Simulation summary

At the HSE06 level, orthorhombic AlSc3YN5 (space group Imm2) shows a calculated bandgap energy of 1.29 eV.
According to optB88-vdW, a sheet of TaPtSe2Te2 (space group Pm) (1 layer) has a calculated bandgap energy of 0.00 eV.
According to HISS, the (100) surface of W8Cr (space group I4/mmm) (9.4 Å film) has a calculated bandgap energy of 0.00 eV.
At the MVS level, Hf3N (space group R-3c) shows a calculated bandgap energy of 0.00 eV.
According to HSEsol, the (10-10) surface of hexagonal In5Sr (space group P6/mmm) (film 4.5 angstroms in thickness) has a calculated bandgap energy of 0.00 eV.
According to PBEsol, the (010) surface of monoclinic Ga2PdY2 (space group C2/m) (film 8.6 angstroms in thickness) has a calculated bandgap energy of 0.00 eV.
According to PBEsol+DMFT, rhombohedral Co3AlY2 (space group R-3m) has a calculated bandgap energy of 0.00 eV.
According to LDA, orthorhombic Al2PtNiO8 (space group Pmmm) has a calculated bandgap energy of 0.00 eV.
According to GAM, a (110)-oriented film of IrFe4 (slab thickness ca. 9 Å, Miller indices {310} referred to the underlying cubic lattice) has a calculated bandgap energy of 0.00 eV.
At the HSE06 level, the (100) surface of Mg8Pd2Sn3 (space group Cmmm) (13.0 Å film) shows a calculated bandgap energy of 0.00 eV.
According to HSE12s, tetragonal Cu2Pt (space group I4_1/amd) has a calculated bandgap energy of 0.00 eV.
At the HSE06 level, the (10-10) surface of hexagonal AlTi3 (space group P6_3/mmc) (film 4.9 angstroms in thickness) shows a calculated bandgap energy of 0.00 eV. Measurements on bulk AlTi3 (P63/mmc) find a band gap of 0 eV (metallic, no gap).
At the HSE06 level, the (110) surface of monoclinic Nb2Ta2Ti (space group C2/m) (film 8.7 angstroms in thickness) shows a calculated bandgap energy of 0.00 eV.
At the r2SCAN+SOC level, the (100) surface of tetragonal IrYSi3 (space group I4mm) (film 6.2 angstroms in thickness) shows a calculated bandgap energy of 0.00 eV.
At the mTASK level, the (010) surface of monoclinic ordered In0.25Al0.75P0.5As0.5 (space group Cm) (film 10.0 angstroms in thickness) shows a calculated bandgap energy of 1.98 eV.
At the HSE06 level, the (100) surface of tetragonal OsK2CsO4 (space group I-4m2) (film 16.0 angstroms in thickness) shows a calculated bandgap energy of 0.76 eV.
At the r2SCAN+rVV10 level, the (001) surface of monoclinic CoIr2Ge4 (space group C2/m) (film 11.1 angstroms in thickness) shows a calculated bandgap energy of 0.00 eV.
According to PBEsol, PdAlPb (space group F-43m) has a calculated bandgap energy of 0.00 eV.
According to HSE06, the (010) surface of orthorhombic Al4Ni2Ru3Nb (space group Amm2) (film 6.3 angstroms in thickness) has a calculated bandgap energy of 0.00 eV.
According to PBEsol, the (010) surface of orthorhombic-I ZrO2 (space group Pbca) (film 15.1 angstroms in thickness) has a calculated bandgap energy of 3.49 eV. In the lab, ZrO2 (phase not stated) shows a band gap of 5.8 eV (gate oxide).
According to PBEsol+DMFT, monoclinic CuCo5 (space group Pm) has a calculated bandgap energy of 0.00 eV.
According to WC, tetragonal YB2C2 (space group I4/mcm) has a calculated bandgap energy of 0.00 eV. When YB2C2 (phase not stated) is measured, the band gap is 0 eV (a metal, no gap).
According to HISS, hexagonal TlY2RbS4 (space group P-6m2) has a calculated bandgap energy of 3.04 eV.
At the HSE06 level, the (110) surface of tetragonal GaNi2Zr2Sb (space group I-42d) (film 4.2 angstroms in thickness) shows a calculated bandgap energy of 0.25 eV.
At the HSE06 level, monoclinic TiGeO4 (space group C2/m) shows a calculated bandgap energy of 4.54 eV.
According to PBEsol, the (101) surface of tetragonal Zn4Cu2La (space group I4/mmm) (film 8.0 angstroms in thickness) has a calculated bandgap energy of 0.00 eV.
At the HSE06 level, the (010) surface of orthorhombic Cu3Ba2O5 (space group Immm) (film 3.9 angstroms in thickness) shows a calculated bandgap energy of 0.00 eV.
At the HISS level, the (010) surface of monoclinic Sn3GeSi2 (space group Cm) (slab thickness 8.5 Å, H-passivated) shows a calculated bandgap energy of 1.86 eV.
According to HSE06, triclinic PbGeSi14C4 (space group P1) (remark: doubtful) has a calculated bandgap energy of 0.34 eV.
According to HSE06+D3(BJ), monoclinic Mo3S2Se4 (space group Cm) has a calculated bandgap energy of 1.37 eV.
According to HSE06, HfMnIr2 (space group Fm-3m) has a calculated bandgap energy of 0.00 eV.
According to LDA, a 2D sheet of hexagonal MoSeTe (space group P6_3mc) (thickness 1 layer) has a calculated bandgap energy of 1.30 eV.